Simulation summary

compound	space group	case	expt.	functional	remark	result
Sn$_3$GeTe$_4$	P2/c, no. 13	[001] axis strained uniaxially by +1.5%	-	DFT-r2SCAN	-	lattice constant a 7.669 Å; lattice constant b 8.962 Å; lattice constant c 7.798 Å; density 6.176 g/cm³; mean distance to the nearest neighbour 2.994 Å; shortest distance from Sn to its first shell of neighbours 3.053 Å
beta-dinickel diphosphate	-	-	-	DFT (LDA)	-	net magnetic moment 0.36 μB per atom
V7Rh	Im-3m	-	-	DFT-r2SCAN	-	density of states within about 0.2 eV of the Fermi level 1.204 states/eV per atom; shear modulus (Hill average) 26.87 GPa; Young's modulus (Hill average) 77.36 GPa; elastic constant C11 325.7 GPa; elastic constant C12 156.1 GPa; elastic constant C44 9.20 GPa
Ni3Ag2In	C2	at 20 GPa	-	DFT-r2SCAN	-	lattice constant a 8.082 Å; lattice constant b 4.416 Å; lattice constant c 5.056 Å; density 10.94 g/cm³; mean distance to the nearest neighbour 2.527 Å; shortest distance from Ni to its first shell of neighbours 2.499 Å
Ge$_4$Sb$_2$Se$_7$	R$\bar{3}$m, no. 166	-	-	r²SCAN+rVV10	-	hole mass (harmonic mean over directions) 0.181 m_e
PtIn$_3$	I4/mmm, no. 139	-	-	BLYP	-	formation energy -0.02 eV per atom
BaRu$_2$SiP	I4mm, no. 107	-	-	PET-OMAD-S (machine-learned potential)	-	lowest optical phonon at the zone centre (negative if imaginary) 95.95 cm⁻¹
NbMoCu$_3$Al$_3$	Pmm2, no. 25	-	-	SCAN	-	density of states within about 0.2 eV of the Fermi level 0.533 states/eV per atom
C$_6$H$_9$BrN$_2$Se$_2$	C2/c, no. 15	cell parameters taken from C$_6$H$_9$BrN$_2$S$_2$	-	HSE06+D3	-	mean distance to the nearest neighbour 1.273 Å; mean distance from the Se site to its 2 nearest neighbours 1.880 Å
plutonium	I4/mmm, no. 139	-	-	DFT-PBEsol	-	net magnetic moment 0.00 μB per atom
TiMoNiGa5	Pmm2	-	-	mBEEF	doubtful: it includes the strain energy of another functional's geometry	formation energy -0.33 eV per atom
C$_2$HCl$_5$	Pnma, no. 62	-	-	r²SCAN+D4	-	volume 21.4 Å³ per atom
Ca$_2$N$_2$Br	C2/c, no. 15	cell parameters taken from Ca$_2$N$_2$I	-	DFT-HSE06	-	calculated band gap 0.00 eV
Ba$_2$Ru$_3$O$_8$	C2/m, no. 12	-	-	MGGAC	-	density of states within about 0.4 eV of the Fermi level 0.606 states/eV per atom
BaBi2O6	P-31m	-	-	DFT-PBEsol	without LO-TO splitting	highest zone-center phonon frequency 555 cm⁻¹
RuCoO$_3$	R$\bar{3}$, no. 148	-	-	DFT-PBEsol	-	volume 9.3 Å³ per atom
HfRh$_6$Ga	P4/mmm, no. 123	-	-	DFT-HSE06	doubtful: it includes the strain energy of another functional's geometry	formation energy -0.70 eV per atom
Ti$_3$PtAu$_2$	P4/mmm, no. 123	-	-	DFT-PBEsol	-	density of states within about 0.2 eV of the Fermi level 1.394 states/eV per atom; spin polarisation near the Fermi level 9.34 %; largest spin moment on one atom 0.556 μB
Mo$_2$SnSe$_6$	Cm, no. 8	-2.4% equibiaxial strain in (001), other strain components zero	-	rev-vdW-DF2	-	density of states within about 0.2 eV of the Fermi level 0.328 states/eV per atom; energy relative to the unstrained cell 9.785 meV/atom; mean in-plane stress, positive in tension -2.933 GPa
Pt$_3$Pd$_2$In	Fddd, no. 70	-	-	DFT (LDA)	-	calculated band gap 0.00 eV
Rb$_2$CoF$_6$	Fm$\bar{3}$m, no. 225	-	-	DFT-r2SCAN	-	net magnetic moment 0.56 μB per atom
chromium monoarsenide	I4$_1$md, no. 109	-	CrAs (zincblende, F-43m): saturation moment per atom 1.5 μB (film, 300 K, epitaxial on GaAs(001), field in plane, SQUID magnetometry)	DFT-PBEsol	-	net magnetic moment 0.33 μB per atom
Pt$_5$PbGe	P4/mmm, no. 123	-	-	MACE-MPA-0 (machine-learned potential)	-	formation energy -0.23 eV per atom
V$_5$Si	Cmmm, no. 65	under biaxial strain of -1% in the (001) plane	-	DFT-r2SCAN	-	volume 13.0 Å³ per atom